A nanosheet of MoPtSe₄ was studied in r2SCAN, where its mean nearest-neighbour distance equals 2.534 Å, its vertical height h between the lowest and highest atoms equals 3.474 Å, its lattice parameter along the a axis equals 3.390 Å, its lattice constant b equals 5.967 Å and its average of the 6 shortest interatomic distances from the Pt site equals 2.605 Å.
Within PBE, HfAuGa (P-6m2) (+4.5% biaxial strain in the (0001) plane, other dimensions held) is found to have a mean nearest-neighbour distance of 2.836 Å, a shortest center-to-vertex distance in the Ga coordination polyhedron of 2.707 Å and a d_max from Ga to its first coordination shell of 2.707 Å.
Within PBE, L12 Ir₃Zr ((001) plane strained biaxially by +1%, remaining dimensions unchanged) is found to have a mean nearest-neighbour distance of 2.827 Å, a shortest center-to-vertex distance in the Ir coordination polyhedron of 2.827 Å and a d_max from Ir to its first coordination shell of 2.841 Å.
Within PBE, Sn2Al (I4/mmm) (-4.5% uniaxial strain along [110], other dimensions held) is found to have a mean nearest-neighbour distance of 2.989 Å, a shortest center-to-vertex distance in the Sn coordination polyhedron of 2.989 Å and a d_max from Sn to its first coordination shell of 3.073 Å.